{"compound": "Mo", "space_group": "Im-3m, No. 229", "system": "Ga solute atom at the (110) surface, Ga terrace adatom, non-reconstructed (5 4 -1) slab, steps ∥ [1-11], 11.5 Å terraces, 8.1 Å of step per adatom", "method": "PBEsol", "remark": "converged only to about 0.04 eV", "change in the work function from the clean surface's [eV]": -0.05}